With TASK, we obtain for regular Ge-Ge bond near the GeO2/Ge(001) interface (1.1 Å into the Ge from interface 1, at a site bonded to 3 Ge + 1 O) (remark: one site in one model; shallow levels aren't counted) a defect charge stable across the Ge bandgap of 0.00 e. Calculations on a Ge dangling bond (backed by two Ge and one O) with added H near the interface of Al2O3 on Ge(001) (0.8 Å into the Ge from interface 1, the upper (001) face of Ge against Al2O3) with DFT-HSE06 (remark: one site in one model; shallow levels aren't counted; a lower structure may be missing) yield a defect charge stable across the Ge bandgap of 0.00 e.